{"formula": "AuSnAs", "sg": "P3m1", "case": "Bi_Sn, 1 in 9", "xc": "DFT (r2SCAN)", "DOS within ~0.4 eV of EF [states/eV per atom]": 0.472}
{"formula": "Na5InS4", "sg": "P21/m", "xc": "HISS", "theoretical minimum direct energy gap [eV]": 3.573}
{"formula": "In4As3Sb", "sg": "P-4m2", "case": "Sn_As (site 2 of 2), 1 in 12", "xc": "PET-OMat-S (machine-learned potential)", "substitution energy E_sub [eV]": 1.04}
{"formula": "Zr5Ru4Ni", "sg": "P4/mmm", "case": "(101) facet, 9.5 Å film", "xc": "DFT (r2SCAN)", "work function Φ [eV]": 3.64}
{"formula": "TaPd2", "sg": "Immm", "case": "Sn_Ta, 1 in 9", "xc": "r2SCAN+SOC", "remark": "doubtful: it includes the strain energy of another functional's geometry", "substitution energy E_sub [eV]": 0.41}
{"formula": "FrTl2Cl3", "sg": "I4/mmm", "case": "(100) surface, 9.4 Å film", "xc": "mBEEF", "theoretical minimum direct energy gap [eV]": 3.920}
{"formula": "PtCo3Rh2Al6", "sg": "Amm2", "xc": "PET-OMat-S (machine-learned potential)", "heat of formation [eV/atom]": -0.80}
{"formula": "TlFeSe2", "sg": "C2/m", "case": "(100) surface, 10.3 Å film", "xc": "hybrid DFT (HSE06)", "remark": "not the ground state; doubtful", "theoretical bandgap energy [eV]": 0.00, "measured": "bulk TlFeSe2 (C2/m): band gap 0.68 eV (electrical conductivity vs temperature)"}
{"formula": "CaCu4Zn2", "sg": "I4/mmm", "case": "(101) facet, 7.8 Å film", "xc": "SOGGA", "remark": "doubtful: it includes the strain energy of another functional's geometry", "surface formation energy [J/m^2]": 1.53}
{"formula": "Li2IrCl6", "sg": "R-3", "xc": "DFT (r2SCAN)", "DOS within ~0.2 eV of EF [states/eV per atom]": 0.468, "spin polarization near the Fermi level [%]": -83.99, "highest spin magnetic moment among all atomic sites [μB]": 0.559}
{"formula": "Ir3Pt", "sg": "I4/mmm", "case": "Cu_Pt, 1 in 8", "xc": "MS-B86bl", "remark": "doubtful: it includes the strain energy of another functional's geometry", "substitution energy E_sub [eV]": 0.22}
{"formula": "Rh4AlGa3Ge2", "sg": "Cm", "xc": "PET-OMat-S (machine-learned potential)", "bulk elastic modulus [GPa]": 135}
{"formula": "Ge8S3Se3Te2", "sg": "Cm", "case": "two-dimensional (2D) nanosheet, 1 layer", "xc": "r2SCAN+SOC", "remark": "doubtful", "E_vac − E_VBM [eV]": 4.74}
{"formula": "ScAgSe2", "sg": "P212121", "case": "(100) facet, 7.9 Å film", "xc": "DFT (PBEsol)", "CBM depth below vacuum [eV]": 4.13}
{"formula": "CsRbHgF6", "sg": "P3m1", "xc": "r2SCAN+D4", "DOS within ~0.4 eV of EF [states/eV per atom]": 0.603}
{"formula": "YGa3Al2", "sg": "P-3m1", "case": "(11-20) surface, 11.3 Å film", "xc": "hybrid DFT (HSE06)", "work function Φ [eV]": 4.05}
{"formula": "Li3VOF5", "sg": "P1", "case": "v_Li^0 (site 2 of 3), 30-atom cell", "xc": "DFT (PBEsol)", "average outward displacement of the defect's nearest neighbors [angstrom]": 0.114, "maximum host-atom displacement [angstrom]": 0.171}
{"formula": "HfPtPb", "case": "film with its surfaces parallel to the (110) planes, about 11 Å thick, with Si for the outermost Pb", "xc": "hybrid DFT (HSE06)", "theoretical bandgap energy [eV]": 0.00}
{"formula": "CeTeCl", "sg": "P4/nmm", "xc": "PBEsol+SOC", "DOS within ~0.2 eV of EF [states/eV per atom]": 2.925, "highest spin magnetic moment among all atomic sites [μB]": 0.879, "largest single-atom μ_orb (magnitude) [μB]": 1.037}
{"formula": "YRhPt", "sg": "Imma", "xc": "DFT (PBEsol)", "remark": "doubtful: it relaxed to a cell whose proportions differ from the given one's by over 8%", "DOS within ~0.4 eV of EF [states/eV per atom]": 0.741}
{"formula": "Ti2GaGe3", "sg": "Amm2", "xc": "DFT (r2SCAN)", "DOS within ~0.4 eV of EF [states/eV per atom]": 0.329}
{"formula": "Ba3CaNi", "sg": "R-3m", "case": "Zn_Ni, 1 in 7", "xc": "DFT (PBEsol)", "substitution energy E_sub [eV]": 0.00}
{"formula": "FeNi2O4", "sg": "Fd-3m", "xc": "DFT (r2SCAN)", "average volume per atom [Å^3/atom]": 9.6}
{"formula": "TaW2Mo2", "sg": "R-3m", "case": "(0001) facet, 13.7 Å film", "xc": "DFT (PBEsol)", "work function Φ [eV]": 4.11}
{"formula": "BeCdSe2", "sg": "Pmn21", "case": "(100) facet, 7.8 Å film", "xc": "DFT (r2SCAN)", "E_vac − E_VBM [eV]": 6.25}
{"formula": "bismuth niobate (BiNbO4)", "sg": "I41/a", "case": "V_O^0, 24-atom cell, from the pure elements", "xc": "TM", "remark": "doubtful: it includes the strain energy of another functional's geometry", "defect formation enthalpy ΔHf [eV]": 5.04}
{"formula": "Pb5CdS6", "sg": "P-3m1", "xc": "hybrid DFT (HSE06)", "cell length a [angstrom]": 4.159, "c-axis lattice parameter [angstrom]": 20.37, "mass density [g cm⁻³]": 7.296, "mean distance to the closest neighbouring atom [angstrom]": 2.926, "minimum atomic pair distance r_min [angstrom]": 2.797}
{"formula": "Pd5Au", "sg": "C2/m", "case": "(100) surface, 9.0 Å film", "xc": "DFT (r2SCAN)", "work function Φ [eV]": 5.29}
{"formula": "CsTl2NbTeSe3", "sg": "Cm", "xc": "PET-OMat-S (machine-learned potential)", "Hill shear modulus [GPa]": 5.13, "Young's modulus (Voigt–Reuss–Hill average) [GPa]": 12.66, "ω_max(Γ) of the simulation cell [1/cm]": 308.3, "mixing energy relative to CsTl2NbTe4 and CsTl2NbSe4 in the I-42m structure [meV atom⁻¹]": -9.330, "ν_VRH": 0.235, "polycrystalline longitudinal sound velocity [km/s]": 1.647}
{"formula": "TaNbCo4", "sg": "P-6m2", "case": "neutral Co vacancy (site 3 of 3), 36-atom cell, from the pure elements", "xc": "DFT (PBEsol)", "defect formation enthalpy ΔHf [eV]": 2.30}
{"formula": "Au3In3Sn2", "sg": "Pmm2", "case": "(110) surface, 9.5 Å film", "xc": "EV93", "DOS within ~0.2 eV of EF [states/eV per atom]": 0.378}
{"formula": "AlGe2Sb", "sg": "I-42d", "xc": "DFT (r2SCAN)", "bulk elastic modulus [GPa]": 59}